Simulation summary

GGA-PBEsol gives the point defect H_i× in ZrCa6Se8 (Fm-3m, no. 225) (30-atom host supercell) (remark: doubtful) a total magnetization of the cell of 0.444 μB and a maximum local spin moment of 0.114 μB. GGA-PBEsol predicts that a (10-10) thin film of Ni2ZrSi (thickness t ≈ 10 Å (ordered-cell indices)) has a unit-cell parameter a of 3.940 Å, a lattice constant b of 8.052 Å, a ⟨dNN⟩ of 2.391 Å and a geometric thickness (center to center of the outermost atoms) of 8.819 Å. HISS gives a (100) slab of orthorhombic tungsten diphosphide (slab thickness = 7.9 Å) (remark: doubtful: it includes the strain energy of another functional's geometry) an E_surf of 2.9 J/m^2. DFT-LDA gives a (001) slab of scheelite-type calcium molybdate (I41/a, no. 88) (slab thickness = 8.5 Å) an E_surf of 0.7 J/m^2. HISS gives the (11-20) surface of TiSe (P-6m2) (10.1 Å film) (remark: doubtful: it includes the strain energy of another functional's geometry) an E_surf of 1.1 J/m^2. SCAN+rVV10 gives a (001) slab of Ni2PdP (Cmcm, no. 63) (slab thickness = 6.5 Å) an electronic density of states near the Fermi level (within about 0.2 eV) of 0.512 states/eV per atom. GAM predicts that the point defect V_Cd× (site 3 of 7) in Cd7S4Se3 (R3m, no. 160) (supercell size: 42 atoms, reference: pure elements) (remark: doubtful: it includes the strain energy of another functional's geometry) has a formation enthalpy of 3.4 eV. BEEF-vdW gives a (100) slab of Co2La2Mg3 (C2/m, no. 12) (slab thickness = 5.0 Å) (remark: doubtful: it includes the strain energy of another functional's geometry) an E_surf of 0.7 J/m^2. r²SCAN+SOC gives Zr substituting for Pd in B2 PdAl (Pm-3m) (1 in 16) (remark: doubtful) a substitution energy of 2.2 eV. Stillinger-Weber (force field) gives CdZn2STe2 (P3m1) an atomic volume of 27 A^3/atom. HSEsol predicts that the point defect V_Si× in Ni2Pd4Ge2Si (Amm2, no. 38) (36-atom host supercell) has an electronic density of states near the Fermi level (within about 0.4 eV) of 0.271 states/eV per atom. GGA-PBEsol gives ZnZr3O (Cmcm, no. 63) an electronic density of states near the Fermi level (within about 0.2 eV) of 0.721 states/eV per atom, a Voigt–Reuss–Hill shear modulus of 76.21 GPa, a Young's modulus E in the Hill approximation of 194.4 GPa, a Hill-averaged Poisson ratio of 0.276, a polycrystalline P-wave velocity of 5.864 km/s and a vt (polycrystal) of 3.263 km/s. r²SCAN predicts that Ir2Ta3Zr3 (R32, no. 155) has an electronic density of states near the Fermi level (within about 0.4 eV) of 0.770 states/eV per atom and a formation energy referenced to the Pm-3n phases of Zr3Ir and Ta3Ir of 57.42 meV atom⁻¹. TASK gives the point defect Sb_S (next to 6 Mg) in PbMgSSe (P-6m2, no. 187) (on 1 of 8 sublattice sites) a total magnetization of the cell of 1.017 μB and a maximum local spin moment of 0.290 μB. r²SCAN gives AlSiO3 (P-31m) (remark: doubtful) a me* of 2.43 m_0. MACE-MPA-0 (machine-learned potential) predicts that Ta substituting for Sr (site 1 of 2) in Sr3SbO6 (R-3) (1 in 12) has a substitution energy of -7.1 eV. r²SCAN predicts that the point defect Pd_Si in A15 trichromium silicide (on 1 of 8 sublattice sites) has a unit-cell parameter a of 4.498 Å, a doped-site bond distance d_avg, averaged over the 12 nearest neighbours of 2.565 Å and a relative variation of the volume per atom of 1.231 %. HSE gives Cu3Pt2Ba (P6/mmm, no. 191) an electronic density of states near the Fermi level (within about 0.4 eV) of 0.253 states/eV per atom, a Voigt–Reuss–Hill shear modulus of 41.41 GPa, a Young's modulus E in the Hill approximation of 109.0 GPa, an elastic stiffness constant C11 of 131.5 GPa, an elastic stiffness constant C12 of 69.53 GPa and an elastic stiffness constant C13 of 76.42 GPa. GGA-PBEsol predicts that a (100) slab of Mn5Ge (Cmmm, no. 65) (slab thickness = 3.7 Å) (remark: doubtful) has a vacuum work function of 4.7 eV. r²SCAN gives InTa4 (I4/m, no. 87) a unit-cell parameter a of 7.332 Å, a c-axis lattice parameter of 3.495 Å, a ρ of 14.82 g/cm^3, a ⟨dNN⟩ of 2.850 Å and a shortest interatomic distance of 2.825 Å. r²SCAN gives the (10-10) surface of IrPtTe6 (R-3) (9.4 Å film) a ⟨dNN⟩ of 2.610 Å, an extent of the slab's atomic coordinates along the surface normal of 9.267 Å and a shortest interatomic distance of 2.472 Å. r²SCAN+SOC gives a (110) slab of Ru3Nb2Ti (P4/mmm, no. 123) (slab thickness = 8.6 Å) a computed E_gap of 0.0 eV. GGA-PBEsol predicts that Cu4Ca2Si3P (P4mm, no. 99) has an electronic density of states near the Fermi level (within about 0.4 eV) of 0.259 states/eV per atom. BEEF-vdW predicts that a (100) slab of SnCu3Pt4 (I4/mmm, no. 139) (slab thickness = 10.0 Å) has a vacuum work function of 5.0 eV.